DFT (r2SCAN) predicts that O6TiZr2 (Immm, no. 71) has a calculated band gap of 2.12 eV. DFT (PBEsol) gives MnNiPt (P3m1, no. 156) (on the lattice of MnFeNi) a calculated band gap of 0.00 eV. rev-vdW-DF2 predicts that AlIn3N4 (C2/m, no. 12) has a calculated band gap of 0.65 eV. hybrid DFT (HSE06) predicts that Al2N3Sc (P63mc, no. 186) (on the lattice of GaAl2N3) has a calculated band gap of 4.48 eV. DFT (PBEsol) gives CaGeO2Pb5Sn (Amm2, no. 38) a calculated band gap of 0.00 eV. GW (G0W0 from PBEsol) gives InN2Sc (R-3m, no. 166) (+3.6% biaxial strain in the (0001) plane) a calculated band gap of 2.39 eV. DFT (PBE) gives a sheet of SnZrS2Te2 a calculated band gap of 0.00 eV. GW (G0W0 from PBE) predicts that AlGaO6Sc2 (R3, no. 146) has a calculated band gap of 6.30 eV.